Simulation summary

germanium(IV) sulfide (No. 137), isolated sheet, 4 monolayers by HSE06@PBE => E_vac − E_CBM 4.1 eV
ordered Cd0.5Hg0.5S0.5Te0.5 (11-20) (No. 160), 6.5 Å thick film by hybrid DFT (HSE06) => VBM depth below vacuum 5.8 eV
YSbI6 (No. 146), isolated sheet, 2 monolayers by r2SCAN+D3(BJ) => E_vac − E_CBM 3.5 eV
AlVC2 (11-20) (No. 160), 9.8 Å thick film by DFT (r2SCAN) => computed band gap 0.9 eV
Pd3Ag2CuSn2 (No. 25) by PET-OMAD-S (machine-learned potential) => shear modulus (VRH average) 35.10 GPa, polycrystalline Young's modulus (Hill) 96.89 GPa, ν (Hill average) 0.380
BeZn2S2Se (010) (No. 44), 16.7 Å thick film by revPBE+D3(BJ) => VBM depth below vacuum 5.7 eV
GaAl2P3 (P3m1), (11-20) surface, 3.9 Å film by optB88-vdW => E_vac − E_CBM 3.9 eV
Au3Y3Se4S2 (No. 146) by DFT (PBE) => bulk modulus 41 GPa
AlGaN2 (P3m1), (11-20) surface, 4.7 Å film by DFT (PBEsol) => average distance from each atom to its closest neighbor 1.846 Å, slab thickness between the outermost nuclei 3.275 Å, shortest interatomic distance d_min 1.788 Å
Y3Sc2AlN6 (No. 156) by DFT (r2SCAN) => lattice parameter a 3.290 Å, cell length c 16.01 Å
ordered Ga0.25Al0.75P0.75As0.25 (No. 25), Al(P)^0 center (site 3 of 3), 32-atom simulation cell by TASK (remark: doubtful: the moment doesn't fit the electron count, so bands are partly filled on this k-mesh) => total magnetization of the cell 1.333 μB, largest local magnetic moment (spin contribution) 0.165 μB
Pt2Si (I4/mmm), Ge substituting for Si, 1 in 8 by DFT (PBE) => density of states N(E) averaged over approximately E_F ± 0.4 eV 0.280 states/eV per atom